| compound | space group | system | functional | remark | result |
|---|---|---|---|---|---|
| θ-TaN | P-6m2 | H substituting for N, 5.56% H | r2SCAN | - | lattice parameter along the a axis 2.939 Å; c-axis lattice parameter 2.884 Å; average distance from the dopant site to its 6 nearest neighbors 2.238 Å; atomic volume change ΔΩ/Ω0 0.179 % |
| Ta2WTiC4 | I-4m2 | (100) surface, 4.4 Å film | HSE06 | doubtful | E_vac − EF 3.22 eV |
| (11-20)-oriented BaPd2Ge surface | R-3m | 8.7 Å thick film | r2SCAN+rVV10 | doubtful: it includes the strain energy of another functional's geometry | surface energy γ 1.07 J m⁻² |
| Ag4GaSn | C2/m | neutral B interstitial, 24-site supercell, all Δμ = 0 relative to the elemental phases | r2SCAN+SOC | doubtful: it includes the strain energy of another functional's geometry | formation energy 1.89 eV |
| Ti2Te3 | C2/m | (100) surface, 18.0 Å film | LDA (VWN) | - | electronic DOS in a window of about ±0.2 eV centered on the Fermi energy 0.892 states/eV per atom |
| Au3Cu | Pmmn | Au-site Ni (site 2 of 2), 1 in every 24 substituted | PBEsol | - | electronic DOS in a window of about ±0.4 eV centered on the Fermi energy 0.340 states/eV per atom |
| ZrRh8Sb2 | Immm | neutral H interstitial, 33 atoms per supercell | vdW-DF-cx | - | electronic DOS in a window of about ±0.4 eV centered on the Fermi energy 0.785 states/eV per atom |
| Mg2HgZnTe4 | P3m1 | neutral Zn vacancy, 32-atom cell | r2SCAN | - | mean outward displacement of first-shell atoms from the defect site 0.078 Å; largest displacement of a host atom 0.305 Å |